First-principles data

the reaction Ru(C2H5)Cp(CO)* → Ru(C2H5)(Cp)* + CO* on Ru(10-15)
functional: optB88-vdW//rev-vdW-DF2
remark: the same calculation in rev-vdW-DF2 missed its lab check; the barrier may be far too high, as the path may not begin at the reactant's lowest pose
forward barrier E_a,fwd, referenced to the adsorbed reactant: 0.54 eV